a free-standing (-111) film of 6 cation layers cut from monoclinic (P21/c) HfO2, bare, doped with 1 Ta for Hf and 1 N for O per 44 Å² cell, dopants in the outermost cation layer / one-shot HSE06 on r²SCAN+rVV10 orbitals and geometries (remark: the same calculation in r2SCAN+rVV10 missed its lab check) / segregation energy from the film's middle (negative if favorable) -0.457 eV per Ta